First-principles data

[optB88-vdW] AlAu2Pd2(101) surface (space group I4/mmm), 8.6 Å film: density of states within about 0.2 eV of the Fermi level = 0.354 states/eV per atom
[HSE06 hybrid DFT] ordered Si0.5Sn0.5(001) surface (space group Fmmm), 16.4 Å film, hydrogen-capped: calculated smallest direct gap = 0.308 eV
[BEEF-vdW] AuLa4Pt3 (space group Pmm2), neutral gold-on-platinum antisite (AuPt) (site 3 of 3), 32-atom cell: density of states within about 0.4 eV of the Fermi level = 0.807 states/eV per atom
[mTASK] chalcopyrite GeMgP2, indium incorporated on the germanium sublattice (InGe), 1 in 10: calculated widest gap near the Fermi level = 2.531 eV, calculated gap between filled and empty levels = 0.000 eV; vs observed: undoped GeMgP2 (sphalerite, F-43m): band gap 2.0 eV
[r2SCAN meta-GGA] AsGaIn2Sb2(100) surface (space group I-4m2), 8.8 Å film: mean distance to the nearest neighbour = 2.650 Å, distance between the film's outermost nuclei = 7.283 Å, shortest distance between two atoms = 2.607 Å
[DFT (PBEsol)] BiSe5Y6 (space group C2/m), neutral boron interstitial (B_i), 36-atom cell, from the pure elements: formation energy = 2.80 eV
[r2SCAN meta-GGA] Al4Co2CuPt (space group I4/mmm): net magnetic moment = 0.28 μB/atom
[r2SCAN meta-GGA] LuN2Nb (space group P63/mmc), neutral vacancy on the niobium sublattice (VNb), 32-atom cell: mean outward shift of the defect site's first shell of neighbours = 0.115 Å, largest shift of a host atom = 0.135 Å
[PET-OMAD-S (machine-learned potential)] CuSeY2 (space group Cmcm) (remark: without LO-TO splitting): highest zone-center phonon frequency = 228 cm-1
[r2SCAN+SOC] InPt2Ti2(100) surface (space group P4/mbm), 7.4 Å film: work function = 4.24 eV
[RS-DDH] I3Mo (space group Pmmn), tellurium incorporated on the iodine sublattice (TeI) (site 2 of 4), 1 in 24: calculated widest gap near the Fermi level = 1.236 eV, calculated gap between filled and empty levels = 1.236 eV, net spin moment of the cell = 1 μB
[TASK] MgAg2SiS4 (space group I-42m), neutral Mg vacancy, 32-atom cell (remark: doubtful: the moment doesn't fit the electron count, so bands are partly filled on this k-mesh): net spin moment of the cell = 1.78 μB, largest spin moment on one atom = 0.127 μB